crystal	space group	experiment	functional	result
trigonal Ac2SiF2	P-3m1	-	r2SCAN+rVV10	density ρ 6.96 g/cm³; energy above the lowest-energy combination of other phases 103 meV/atom; crystal binding energy relative to isolated atoms 5.51 eV atom⁻¹
Zr5Pd5Cu2Au8	P2/c	-	r²SCAN	density ρ 13.14 g/cm³; energy above the lowest-energy combination of other phases 25 meV/atom; crystal binding energy relative to isolated atoms 4.82 eV atom⁻¹; density of states at the Fermi level 0.43 per eV per atom
rhombohedral TlNdSe2	R-3m	-	HSE06+D3	density ρ 7.19 g/cm³; energy above the lowest-energy combination of other phases -3 meV/atom
rhombohedral NaSr7Ir4Nb4O24	R3	-	r²SCAN	density ρ 7.18 g/cm³; energy above the lowest-energy combination of other phases 8 meV/atom; crystal binding energy relative to isolated atoms 5.94 eV atom⁻¹; density of states at the Fermi level 0.28 per eV per atom
hexagonal Na2Se2	P6_3/mmc	density 3.35 g/cm³ (Li2O2 type)	r2SCAN+rVV10	density ρ 3.45 g/cm³; energy above the lowest-energy combination of other phases -13 meV/atom; crystal binding energy relative to isolated atoms 2.91 eV atom⁻¹
rhombohedral Mg4PoSe3	R3m	-	r2SCAN+rVV10	density ρ 3.98 g/cm³; energy above the lowest-energy combination of other phases 52 meV/atom; crystal binding energy relative to isolated atoms 3.46 eV atom⁻¹
tetragonal Sr3SiO5	P4/ncc	-	r²SCAN	density ρ 4.71 g/cm³; energy above the lowest-energy combination of other phases 6 meV/atom; crystal binding energy relative to isolated atoms 5.90 eV atom⁻¹
hexagonal SrO	P6_3/mmc	SrO (Fm-3m): cohesive energy 240 kcal/mol; SrO (rock salt, Fm-3m): density 5.009 g/cm³ (polycrystal)	r²SCAN	density ρ 5.00 g/cm³; energy above the lowest-energy combination of other phases 151 meV/atom; crystal binding energy relative to isolated atoms 5.14 eV atom⁻¹
triclinic ScReRu2Si4	P-1	-	r²SCAN	density ρ 7.79 g/cm³; energy above the lowest-energy combination of other phases 104 meV/atom; crystal binding energy relative to isolated atoms 5.98 eV atom⁻¹
PbScInTeSe6	C2	-	r2SCAN+rVV10	density ρ 5.69 g/cm³; crystal binding energy relative to isolated atoms 3.63 eV atom⁻¹
monoclinic Ca6Ag2SnTe3	C2/m	-	r2SCAN+rVV10	density ρ 4.20 g/cm³; energy above the lowest-energy combination of other phases 201 meV/atom; crystal binding energy relative to isolated atoms 3.57 eV atom⁻¹
monoclinic SnSe5	C2/m	-	r2SCAN+rVV10	density ρ 5.61 g/cm³; energy above the lowest-energy combination of other phases 102 meV/atom; crystal binding energy relative to isolated atoms 2.95 eV atom⁻¹
orthorhombic Zr2Al5Ge	Cmmm	-	GGA-PBEsol	density ρ 4.73 g/cm³; energy above the lowest-energy combination of other phases 2 meV/atom; density of states at the Fermi level 0.21 per eV per atom
trigonal AgAu2TaTe4	P3m1	-	r2SCAN+rVV10	density ρ 9.82 g/cm³; energy above the lowest-energy combination of other phases 191 meV/atom; crystal binding energy relative to isolated atoms 3.67 eV atom⁻¹; density of states at the Fermi level 0.35 per eV per atom
rhombohedral BeCo2Al6O12	R-3m	-	r2SCAN+U	density ρ 4.17 g/cm³; energy above the lowest-energy combination of other phases 8 meV/atom
cubic MgRhGa2	Fm-3m	-	r²SCAN	density ρ 7.42 g/cm³; energy above the lowest-energy combination of other phases 205 meV/atom; crystal binding energy relative to isolated atoms 3.57 eV atom⁻¹; density of states at the Fermi level 0.27 per eV per atom
hexagonal NbTe2	P6_3/mmc	NbTe2 (hexagonal): density 7.6 g/cm³ (298 K)	r2SCAN+rVV10	density ρ 6.93 g/cm³; energy above the lowest-energy combination of other phases -49 meV/atom; crystal binding energy relative to isolated atoms 4.47 eV atom⁻¹; density of states at the Fermi level 0.32 per eV per atom
rhombohedral CsTl2Bi2Ta3O12	R-3m	-	r²SCAN	density ρ 7.26 g/cm³; crystal binding energy relative to isolated atoms 5.57 eV atom⁻¹
orthorhombic Ni11Pt20Cu4Au4Zn3	Cmmm	-	r²SCAN	density ρ 16.50 g/cm³; energy above the lowest-energy combination of other phases 15 meV/atom; crystal binding energy relative to isolated atoms 4.91 eV atom⁻¹; density of states at the Fermi level 0.60 per eV per atom
monoclinic SrGe7N10	Pc	-	GGA-PBEsol	density ρ 4.85 g/cm³
orthorhombic FeSiN2	Pna2_1	-	r²SCAN	density ρ 4.49 g/cm³; energy above the lowest-energy combination of other phases 75 meV/atom; crystal binding energy relative to isolated atoms 5.45 eV atom⁻¹
orthorhombic Bi12NiGa11O48	Cmmm	-	HSE	density ρ 8.14 g/cm³
monoclinic Ta4Ni3IrPt4	Pm	-	r²SCAN	density ρ 17.33 g/cm³; energy above the lowest-energy combination of other phases 38 meV/atom; crystal binding energy relative to isolated atoms 6.91 eV atom⁻¹; density of states at the Fermi level 0.32 per eV per atom
cubic Hf5Zr4Pt18	F-43m	-	r²SCAN	density ρ 17.38 g/cm³; energy above the lowest-energy combination of other phases 125 meV/atom; crystal binding energy relative to isolated atoms 6.86 eV atom⁻¹; density of states at the Fermi level 0.78 per eV per atom
rhombohedral Zr3C2Te	R-3m	-	r²SCAN	density ρ 6.56 g/cm³; energy above the lowest-energy combination of other phases 142 meV/atom; crystal binding energy relative to isolated atoms 6.65 eV atom⁻¹; density of states at the Fermi level 0.49 per eV per atom
rhombohedral SrHfP2	R-3m	-	r²SCAN	density ρ 6.00 g/cm³; energy above the lowest-energy combination of other phases -55 meV/atom; crystal binding energy relative to isolated atoms 5.16 eV atom⁻¹; density of states at the Fermi level 0.09 per eV per atom
trigonal Ti3Au4N2	P-3m1	-	r²SCAN	density ρ 12.62 g/cm³; energy above the lowest-energy combination of other phases 42 meV/atom; crystal binding energy relative to isolated atoms 5.14 eV atom⁻¹; density of states at the Fermi level 0.50 per eV per atom
monoclinic KNaBaO2	P2_1/m	-	r2SCAN+rVV10	density ρ 4.12 g/cm³; energy above the lowest-energy combination of other phases 32 meV/atom; crystal binding energy relative to isolated atoms 3.88 eV atom⁻¹
orthorhombic Na2PtCuSn2	Cccm	-	r²SCAN	density ρ 7.36 g/cm³; energy above the lowest-energy combination of other phases 31 meV/atom; crystal binding energy relative to isolated atoms 3.37 eV atom⁻¹; density of states at the Fermi level 0.27 per eV per atom
orthorhombic TiSiN2	Pmma	-	r²SCAN	density ρ 4.44 g/cm³; energy above the lowest-energy combination of other phases 438 meV/atom; crystal binding energy relative to isolated atoms 5.83 eV atom⁻¹
Pd2Ag4Sn	Cmmm	-	r2SCAN+rVV10	density ρ 10.81 g/cm³; energy above the lowest-energy combination of other phases 47 meV/atom; crystal binding energy relative to isolated atoms 3.77 eV atom⁻¹; density of states at the Fermi level 0.32 per eV per atom
PtMo15O47	P1	-	r²SCAN	density ρ 4.60 g/cm³; energy above the lowest-energy combination of other phases 42 meV/atom; crystal binding energy relative to isolated atoms 5.51 eV atom⁻¹